DFT-PBE gives ordered Mg0.5Cd0.5 (Pmma, no. 51) a N(E) within ~0.2 eV of E_F of 0.344 states/eV per atom.
DFT-PBEsol predicts that Ca5Ba2(100) (C2/m, no. 12) (19.7 Å thick film) has a N(E) within ~0.2 eV of E_F of 1.488 states/eV per atom.
DFT-PBE gives IrLaSi3(100) (I4mm, no. 107) (6.4 Å thick film) a N(E) within ~0.2 eV of E_F of 0.389 states/eV per atom.
DFT (LDA) predicts that a 2D sheet of ReMoS4 (C2/m, no. 12) (2-layer stack) has a N(E) within ~0.2 eV of E_F of 0.458 states/eV per atom.
DFT (LDA) gives TiHfN (Cmmm, no. 65) a N(E) within ~0.2 eV of E_F of 0.457 states/eV per atom.
DFT-r2SCAN predicts that PdPtGeSi(010) (Pmc2_1, no. 26) (6.1 Å thick film) has a N(E) within ~0.2 eV of E_F of 0.393 states/eV per atom.
DFT-PBEsol predicts that AgNi(110) (Pm-3m, no. 221) (8.5 Å thick film) has a N(E) within ~0.2 eV of E_F of 1.386 states/eV per atom and a max. atomic spin moment m_s of 0.455 μ_B.
rev-vdW-DF2 gives a sheet of H2CoO2 (P-3m1) (1 layer) (remark: doubtful: the average over energy may be far from the value at the Fermi level itself, and can even change the other way) a N(E) within ~0.2 eV of E_F of 0.855 states/eV per atom.
DFT-PBEsol gives palladium(001) (Fm-3m, no. 225) (9.7 Å thick film) a N(E) within ~0.2 eV of E_F of 2.043 states/eV per atom.
DFT (LDA) predicts that a (110)-oriented film of hafnium carbide (t ≈ 14 Å, outermost Hf atoms replaced with Zr) (remark: doubtful) has a N(E) within ~0.2 eV of E_F of 0.315 states/eV per atom.
DFT-PBE predicts that ZrMoS4 (Cm) has a N(E) within ~0.2 eV of E_F of 0.571 states/eV per atom.
DFT-r2SCAN gives the (100) surface of CoNiAl2 (Pmma) (6.1 Å film) a N(E) within ~0.2 eV of E_F of 0.581 states/eV per atom.
PBE+D3(BJ) gives the (10-11) surface of Sn4As3 (R-3m) (10.6 Å film) a N(E) within ~0.2 eV of E_F of 0.392 states/eV per atom.
optB88-vdW gives Ti3CrN4 (C2/m) a N(E) within ~0.2 eV of E_F of 0.367 states/eV per atom, a spin polarization near the Fermi level of -28.39 % and a max. atomic spin moment m_s of 1.598 μ_B.
WC predicts that Mn2SbBi(11-20) (P-6m2, no. 187) (8.4 Å thick film) has a N(E) within ~0.2 eV of E_F of 0.576 states/eV per atom, a spin polarization near the Fermi level of -11.12 % and a max. atomic spin moment m_s of 3.994 μ_B.
DFT-PBEsol predicts that PtCoSi4(101) (P4/mmm, no. 123) (12.8 Å thick film) has a N(E) within ~0.2 eV of E_F of 0.266 states/eV per atom.
PBE+D3(BJ) predicts that a 2D sheet of ReWS4 (Cm, no. 8) (2-layer stack) has a N(E) within ~0.2 eV of E_F of 0.468 states/eV per atom.
DFT-PBEsol gives NbSiAs(100) (P4/nmm, no. 129) (7.0 Å thick film) a N(E) within ~0.2 eV of E_F of 0.602 states/eV per atom.
optB88-vdW predicts that the (001) surface of In3GaBi4 (I-42m) (4.9 Å film) (remark: doubtful) has a N(E) within ~0.2 eV of E_F of 0.348 states/eV per atom.
MS2 predicts that niobium(001) (Im-3m, no. 229) (4.9 Å thick film) has a N(E) within ~0.2 eV of E_F of 0.907 states/eV per atom.
DFT-PBEsol predicts that Zr2InC MAX phase (P63/mmc) has a N(E) within ~0.2 eV of E_F of 0.288 states/eV per atom.
DFT-PBE predicts that δ-titanium nitride(001) (8.3 Å thick film) has a N(E) within ~0.2 eV of E_F of 0.526 states/eV per atom.
DFT-PBE predicts that ordered Hf0.5Ti0.5Si(010) (P2_1/m, no. 11) (3.7 Å thick film) has a N(E) within ~0.2 eV of E_F of 0.697 states/eV per atom.
DFT-PBE predicts that the (100) surface of HfZrAl6 (I4mm) (6.0 Å film) has a N(E) within ~0.2 eV of E_F of 0.674 states/eV per atom.
DFT-PBE gives CoRh(11-20) (R-3m, no. 166) (6.5 Å thick film) a N(E) within ~0.2 eV of E_F of 1.392 states/eV per atom, a spin polarization near the Fermi level of -26.60 % and a max. atomic spin moment m_s of 2.030 μ_B.
r2SCAN+rVV10 predicts that MoNbS4 (Cm, no. 8) has a N(E) within ~0.2 eV of E_F of 0.453 states/eV per atom.
DFT-PBE gives Sn3Ge2Si (P3m1, no. 156) a N(E) within ~0.2 eV of E_F of 0.142 states/eV per atom.
DFT-PBEsol gives the (11-20) surface of MnFeNi (P3m1) (4.9 Å film) (remark: doubtful) a N(E) within ~0.2 eV of E_F of 1.714 states/eV per atom.
DFT-PBE predicts that AuCoSi2(100) (Pmn2_1, no. 31) (3.5 Å thick film) (remark: doubtful) has a N(E) within ~0.2 eV of E_F of 0.393 states/eV per atom.
optB88-vdW predicts that orthorhombic Ni3Ta(100) (8.5 Å thick film) has a N(E) within ~0.2 eV of E_F of 0.707 states/eV per atom.
DFT (LDA) gives ordered WGe0.5Si1.5 (Amm2, no. 38) a N(E) within ~0.2 eV of E_F of 0.122 states/eV per atom.
DFT-r2SCAN predicts that titanium diarsenide(010) (Pnnm, no. 58) (3.3 Å thick film) (remark: doubtful) has a N(E) within ~0.2 eV of E_F of 0.434 states/eV per atom.